Calculated properties

crystal, space group, system, functional, volume per atom [Å³ per atom]
barium cadmium phosphide (BaCd2P2), P-3m1, -1.5% biaxial strain parallel to (11-20), PET-OMAD-S (machine-learned potential), 24
PdAu3Sn6, P3m1, -, DFT-PBEsol, 23